monoclinic AgV2F8 in P2_1/c was studied in r2SCAN meta-GGA, where its magnetic moment equals 0.27 μB per atom.
ZrMn6Sn6 in P6/mmm was studied in DFT (PBEsol), where its magnetic moment equals 0.98 μB per atom.
A nanosheet of NiCuO4 was studied in DFT-LDA, where its magnetic moment equals 0.00 μB per atom.
Within DFT (PBE), orthorhombic ordered LuFe2Sn0.5Si1.5 in Pma2 is found to have a magnetic moment of 0.00 μB per atom.